DFT results

Calculations on the band of the O-H stretch of weakly hydrogen-bonded OH bonded to Si (the higher in wavenumber of 2 such; 2 modes per cell) at the reacting site before the step O-H* + Hf(MeCp)2Me(OMe) → O-Hf(MeCp)Me(OMe)* + MeCpH on α-cristobalite SiO2(101) with 4.9 single silanols per nm² (1.6 nm² cell) with rev-vdW-DF2 (remark: such values missed their lab check in r2SCAN+rVV10) yield an intensity-weighted mean harmonic frequency of 3622 cm^-1.